Within LAK on r²SCAN geometries, an O atom (of a hydroxyl; neighbours Ga at 1.88 Å (which has 4 O), Ga at 1.93 Å (5 O); H at 0.973 Å; 0.97 Å from the defect) at interstitial H (charge +1; as a hydroxyl; nearest metals Ga at 2.5 Å, Ga at 2.6 Å, Ga at 2.7 Å, Zn at 2.9 Å and Ga at 2.9 Å) in non-crystalline Ga-Zn oxide of metal composition Ga:Zn = 2:1 (remark: such values missed their lab check; a learned potential made the glass; includes a lasting rearrangement of the glass; the sign means little, as η is near 1) is found to have an oxygen-17 quadrupolar coupling C_Q of 7.22 MHz and a quadrupolar asymmetry parameter η_Q of 0.91.

An O atom (bonded to 2 In and 2 Ga; to 2 In and 1 Ga without the defect; 3.68 Å from the defect) at interstitial H (charge -1; as H on metal; nearest metals In at 1.8 Å, In at 2.0 Å, Ga at 2.4 Å, Ga at 3.3 Å and Ga at 3.6 Å) in non-crystalline In-Ga oxide of metal composition In:Ga = 2:1 was studied in HSE06 on r²SCAN geometries (remark: such values missed their lab check; a learned potential made the glass; usually not the lowest form at this charge), where its oxygen-17 quadrupolar coupling C_Q equals 2.03 MHz.

An O atom (bonded to 1 In and 2 Zn; 2.55 Å from the defect) at interstitial H (charge -1; as a hydroxyl; nearest metals Ga at 2.5 Å, In at 2.6 Å, Zn at 2.6 Å, Zn at 3.0 Å and In at 3.1 Å) in amorphous oxide with a metal composition of In:Ga:Zn = 3:2:1 was studied in HSE06 on r²SCAN geometries (remark: such values missed their lab check; a learned potential made the glass; it may ionize in a larger cell; metals trap two of the electrons, and in HSE06 such forms are almost never as stable as charge +1; includes a lasting rearrangement of the glass), where its oxygen-17 quadrupolar coupling C_Q equals 6.43 MHz.

Within r²SCAN with semicore states, an O atom (bonded to 1 In and 2 Ga at 1.84 to 2.13 Å) in amorphous oxide with a metal composition of In:Ga:Zn = 2:3:1 (defect-free, quenched sample 5) (remark: such values missed their lab check; a learned potential made the glass) is found to have an oxygen-17 quadrupolar coupling C_Q of 4.63 MHz.

Within r²SCAN with semicore states, an O atom (bonded to 3 Ga at 1.85 to 1.89 Å) (the 2nd highest in coupling of 3 such) in non-crystalline Ga-Zn oxide of metal composition Ga:Zn = 5:1 (defect-free, quenched sample 6) (remark: such values missed their lab check; a learned potential made the glass) is found to have an oxygen-17 quadrupolar coupling C_Q of 5.36 MHz.

Within LAK on r²SCAN geometries, an O atom (bonded to 1 Ga and 3 Zn at 1.85 to 2.29 Å) in non-crystalline Ga-Zn oxide of metal composition Ga:Zn = 1:5 (defect-free, quenched sample 6) (remark: such values missed their lab check; a learned potential made the glass) is found to have an oxygen-17 quadrupolar coupling C_Q of 3.11 MHz.

An O atom (bonded to 2 In and 2 Zn at 1.89 to 2.32 Å) in non-crystalline In-Zn oxide of metal composition In:Zn = 2:1 (defect-free, quenched sample 7) was studied in r²SCAN with semicore states (remark: such values missed their lab check; a learned potential made the glass), where its oxygen-17 quadrupolar coupling C_Q equals 2.67 MHz.

An O atom (bonded to 2 Ga and 1 Zn; to 2 Ga and 2 Zn without the defect; 3.06 Å from the defect) at an O vacancy holding one H (charge +1; as H on metal; the missing O was bonded to 2 Ga and 1 Zn; nearest metals Ga at 1.6 Å, Ga at 2.0 Å, Zn at 2.5 Å, Zn at 3.1 Å and Zn at 3.3 Å) in amorphous Ga-Zn oxide (Ga:Zn = 1:1) was studied in LAK on r²SCAN geometries (remark: such values missed their lab check; a learned potential made the glass), where its oxygen-17 quadrupolar coupling C_Q equals 4.90 MHz.

An O atom (bonded to 3 In and 1 Zn; 2.78 Å from the defect) at an O vacancy (charge 0; the missing O was bonded to 1 In and 2 Ga; nearest metals In at 1.4 Å, Ga at 1.8 Å, Ga at 2.3 Å, In at 3.5 Å and In at 3.5 Å) in amorphous oxide with a metal composition of In:Ga:Zn = 3:1:1 was studied in LAK on r²SCAN geometries (remark: such values missed their lab check; a learned potential made the glass; it may ionize in a larger cell), where its oxygen-17 quadrupolar coupling C_Q equals 3.20 MHz.

Within r²SCAN, an O atom (bonded to 3 Ga; 2.99 Å from the defect) (the higher in coupling of 2 such) at an O vacancy holding one H (charge +1; as H on metal; the missing O was bonded to 1 In and 2 Ga; nearest metals Ga at 2.0 Å, In at 2.1 Å, Ga at 3.0 Å, Ga at 3.1 Å and Ga at 3.6 Å) in amorphous In-Ga oxide (In:Ga = 1:5) (remark: such values missed their lab check; a learned potential made the glass) is found to have an oxygen-17 quadrupolar coupling C_Q of 6.17 MHz and a quadrupolar asymmetry parameter η_Q of 0.50.

Within r²SCAN with semicore states, an O atom (bonded to 2 Ga and 1 Zn at 1.83 to 1.97 Å) in amorphous In-Ga-Zn oxide (In:Ga:Zn = 1:2:1) (defect-free, quenched sample 5) (remark: such values missed their lab check; a learned potential made the glass) is found to have an oxygen-17 quadrupolar coupling C_Q of 5.42 MHz.

An O atom (bonded to 4 In at 2.07 to 2.31 Å) in non-crystalline In-Zn oxide of metal composition In:Zn = 5:1 (defect-free, quenched sample 6) was studied in LAK on r²SCAN geometries (remark: such values missed their lab check; a learned potential made the glass), where its oxygen-17 quadrupolar coupling C_Q equals -1.98 MHz.

An O atom (bonded to 2 Ga and 2 Zn; 2.46 Å from the defect) at an O vacancy holding two H (charge 0; as two H on metals; the missing O was bonded to 3 Ga and 1 Zn; nearest metals Ga at 1.7 Å, Ga at 2.0 Å, Ga at 2.4 Å, Zn at 2.7 Å and Ga at 3.5 Å) in amorphous oxide with a metal composition of In:Ga:Zn = 1:4:1 was studied in r²SCAN (remark: such values missed their lab check; a learned potential made the glass), where its oxygen-17 quadrupolar coupling C_Q equals -3.08 MHz and its quadrupolar asymmetry parameter η_Q equals 0.30.

An O atom (bonded to 1 In and 2 Ga at 1.85 to 2.23 Å) in non-crystalline In-Ga oxide of metal composition In:Ga = 1:2 (defect-free, quenched sample 7) was studied in LAK on r²SCAN geometries (remark: such values missed their lab check; a learned potential made the glass), where its oxygen-17 quadrupolar coupling C_Q equals -4.88 MHz.

An O atom (bonded to 3 In and 1 Zn; 3.49 Å from the defect) at interstitial H (charge +1; as a hydroxyl; nearest metals Zn at 2.5 Å, In at 2.8 Å, In at 2.9 Å, In at 2.9 Å and In at 3.0 Å) in amorphous oxide with a metal composition of In:Ga:Zn = 10:1:1 was studied in HSE06 on r²SCAN geometries (remark: such values missed their lab check; a learned potential made the glass), where its oxygen-17 quadrupolar coupling C_Q equals 3.39 MHz.

Within r²SCAN, an O atom (bonded to 3 In and 1 Ga; to 2 In and 1 Ga without the defect; 2.46 Å from the defect) at an O vacancy holding one H (charge -1; as H on metal; the missing O was bonded to 3 In and 1 Ga; nearest metals Ga at 1.7 Å, In at 2.0 Å, In at 2.4 Å, In at 2.7 Å and In at 2.9 Å) in amorphous In-Ga oxide (In:Ga = 1:1) (remark: such values missed their lab check; a learned potential made the glass; the structure isn't a minimum in HSE06; it may ionize in a larger cell; metals trap two of the electrons, and in HSE06 such forms are almost never as stable as charge +1) is found to have an oxygen-17 quadrupolar coupling C_Q of 2.80 MHz and a quadrupolar asymmetry parameter η_Q of 0.27.

Within HSE06 on r²SCAN geometries, an O atom (bonded to 1 In and 3 Zn; 3.24 Å from the defect) at an O vacancy (charge 0; the missing O was bonded to 4 Zn; nearest metals Zn at 1.6 Å, Zn at 1.8 Å, Zn at 1.9 Å, Zn at 2.6 Å and Ga at 3.5 Å) in amorphous oxide with a metal composition of In:Ga:Zn = 1:3:6 (remark: such values missed their lab check; a learned potential made the glass) is found to have an oxygen-17 quadrupolar coupling C_Q of -1.07 MHz.

An O atom (bonded to 1 In and 3 Zn; 3.94 Å from the defect) at an O vacancy holding one H (charge +1; as H on metal; the missing O was bonded to 1 In and 3 Zn; nearest metals Zn at 2.1 Å, Zn at 2.2 Å, Zn at 2.4 Å, In at 2.4 Å and Zn at 3.1 Å) in non-crystalline In-Zn oxide of metal composition In:Zn = 1:5 was studied in HSE06 on r²SCAN geometries (remark: such values missed their lab check; a learned potential made the glass; the sign means little, as η is near 1), where its oxygen-17 quadrupolar coupling C_Q equals 2.93 MHz.